beta′-MoO3 (P2_1/c), Hf_Mo defect (site 2 of 2), site fraction 1/8 by SCAN => cell spin magnetic moment 2 Bohr magnetons, largest local spin magnetic moment μ_spin 0.662 Bohr magnetons